Calculated properties

With r2SCAN, we obtain for NiRh9Pt2 in P4/mmm a mean atoms-in-molecules (AIM) charge on Ni of 0.27 e, a mean atoms-in-molecules (AIM) charge on Rh of 0.04 e and a mean atoms-in-molecules (AIM) charge on Pt of -0.30 e.
With r2SCAN, we obtain for AlAu3La in P6_3/mmc a mean atoms-in-molecules (AIM) charge on La of 1.74 e, a mean atoms-in-molecules (AIM) charge on Au of -1.22 e and a mean atoms-in-molecules (AIM) charge on Al of 1.93 e.
Calculations on C15 TiFe2 in Fd-3m with r2SCAN yield a mean atoms-in-molecules (AIM) charge on Ti of 1.28 e and a mean atoms-in-molecules (AIM) charge on Fe of -0.64 e.
Calculations on Li2PdCl5 in Cmcm with r²SCAN+rVV10 yield a mean atoms-in-molecules (AIM) charge on Li of 0.91 e, a mean atoms-in-molecules (AIM) charge on Pd of 0.91 e and a mean atoms-in-molecules (AIM) charge on Cl of -0.55 e.
Calculations on Zn2(BO3)(OH)·H2O in P1 with r²SCAN+rVV10 yield a mean atoms-in-molecules (AIM) charge on Zn of 1.36 e, a mean atoms-in-molecules (AIM) charge on H of 0.62 e, a mean atoms-in-molecules (AIM) charge on B of 2.42 e and a mean atoms-in-molecules (AIM) charge on O of -1.40 e.
With r2SCAN, we obtain for Zn7Ag2Sc3 in R-3m a mean atoms-in-molecules (AIM) charge on Sc of 1.51 e, a mean atoms-in-molecules (AIM) charge on Ag of -0.64 e and a mean atoms-in-molecules (AIM) charge on Zn of -0.47 e.
With r²SCAN+rVV10, we obtain for SbI3Br2Cl6 in P-1 a mean atoms-in-molecules (AIM) charge on Sb of 2.34 e, a mean atoms-in-molecules (AIM) charge on I of 0.35 e, a mean atoms-in-molecules (AIM) charge on Br of -0.19 e and a mean atoms-in-molecules (AIM) charge on Cl of -0.51 e.
Calculations on BiYb2K2As in P4mm with r²SCAN+rVV10 yield a mean atoms-in-molecules (AIM) charge on K of 0.74 e, a mean atoms-in-molecules (AIM) charge on Yb of 1.24 e, a mean atoms-in-molecules (AIM) charge on Bi of -1.94 e and a mean atoms-in-molecules (AIM) charge on As of -2.02 e.
Calculations on CrBaF6 in C2/m with r²SCAN+U yield a mean atoms-in-molecules (AIM) charge on Ba of 1.79 e, a mean atoms-in-molecules (AIM) charge on Cr of 2.33 e and a mean atoms-in-molecules (AIM) charge on F of -0.69 e.
Calculations on ZrP2S8 in P-4n2 with r²SCAN+rVV10 yield a mean atoms-in-molecules (AIM) charge on Zr of 2.09 e, a mean atoms-in-molecules (AIM) charge on P of 1.62 e and a mean atoms-in-molecules (AIM) charge on S of -0.67 e.
With r2SCAN, we obtain for BaAg4Si2 in Cmmm a mean atoms-in-molecules (AIM) charge on Ba of 1.25 e, a mean atoms-in-molecules (AIM) charge on Ag of -0.18 e and a mean atoms-in-molecules (AIM) charge on Si of -0.26 e.
Calculations on Cu14RhNi in Amm2 with r2SCAN yield a mean atoms-in-molecules (AIM) charge on Ni of -0.02 e, a mean atoms-in-molecules (AIM) charge on Rh of -0.43 e and a mean atoms-in-molecules (AIM) charge on Cu of 0.03 e.
Calculations on Cu3Pt4Fe in P4/mmm with r2SCAN yield a mean atoms-in-molecules (AIM) charge on Fe of 0.98 e, a mean atoms-in-molecules (AIM) charge on Pt of -0.52 e and a mean atoms-in-molecules (AIM) charge on Cu of 0.37 e.
Calculations on BaLaGaSe4 in P21/m with r²SCAN+rVV10 yield a mean atoms-in-molecules (AIM) charge on Ba of 1.50 e, a mean atoms-in-molecules (AIM) charge on La of 1.87 e, a mean atoms-in-molecules (AIM) charge on Ga of 1.03 e and a mean atoms-in-molecules (AIM) charge on Se of -1.10 e.
With r2SCAN, we obtain for Al6Mn6Ti in Imm2 a mean atoms-in-molecules (AIM) charge on Ti of 1.25 e, a mean atoms-in-molecules (AIM) charge on Mn of -0.74 e and a mean atoms-in-molecules (AIM) charge on Al of 0.53 e.
With r2SCAN, we obtain for In6IrBa in P4/mmm a mean atoms-in-molecules (AIM) charge on Ba of 1.21 e, a mean atoms-in-molecules (AIM) charge on Ir of -1.34 e and a mean atoms-in-molecules (AIM) charge on In of 0.02 e.